Simulation summary

r2SCAN meta-GGA predicts that an O atom (bonded to 1 In, 1 Ga and 1 Zn; 3.30 Å from the defect) at an O vacancy holding one H (charge -1; as H on metal; the missing O was bonded to 2 In, 1 Ga and 1 Zn; nearest metals In at 1.3 Å, In at 2.1 Å, Ga at 2.3 Å, Zn at 2.7 Å and Ga at 3.4 Å) in amorphous InGaZnO4 (cooled at 3 K/ps) (remark: not checked against measurements; a learned potential made the glass; metals trap two of the electrons, and in HSE06 such forms are almost never as stable as charge +1; without the cell's charged background, about 0.2 eV higher per unit of positive charge; with the core hole its sign may differ) has an initial-state chemical shift of the O 1s binding energy from its mean in the defect-free film of -0.10 eV and a ΔE_B(O 1s, initial state) with respect to the same site in the defect-free cell of -0.15 eV.

r2SCAN meta-GGA gives an O atom (bonded to 2 In and 1 Zn; to 1 In, 1 Ga and 1 Zn without the defect; 2.67 Å from the defect) at an O vacancy holding two H (charge 0; as two H on metals; the missing O was bonded to 1 Ga and 3 Zn; nearest metals Zn at 2.0 Å, Zn at 2.1 Å, Ga at 2.6 Å, Zn at 2.8 Å and Zn at 3.3 Å) in In-Ga-Zn oxide (amorphous, 1:3:6 metal atomic ratio) (remark: not checked against measurements; a learned potential made the glass; with the core hole its sign may differ) an initial-state chemical shift of the O 1s binding energy from its mean in the defect-free film of -0.46 eV and a ΔE_B(O 1s, initial state) with respect to the same site in the defect-free cell of -0.68 eV.